Simulation summary

Formula & Symmetry & Method & Remark & Lowest zone-center optical phonon frequency (negative if imaginary) [cm^-1] \\
\hline
CoRhF$_{6}$ & R-3 & PBEsol & - & 136.5 \\
Ti$_{5}$TaCo$_{4}$ & P4/mmm & PBEsol & - & 56.95 \\
Cs3K2AuAs2 & R-3m & PET-MAD-S 1.6 (machine-learned potential) & - & 31.11 \\
Mg2Sn2GeO8 & C2/m & MACE-MPA-0 (machine-learned potential) & - & 71.88 \\
CsCuF3 & P4/mbm & SevenNet-0 (machine-learned potential) & - & -35.05 \\
NbWO$_{4}$ & I4$_{1}$md & PET-OMat-S (machine-learned potential) & doubtful: it relaxed to a cell whose proportions differ from the given one's by over 8% & 87.99 \\
Na$_{5}$HCl$_{4}$ & I4/mmm & SevenNet-l3i5 (machine-learned potential) & - & -155.2 \\
AgCuZn$_{2}$ & R-3m & MACE-MPA-0 (machine-learned potential) & - & 56.56 \\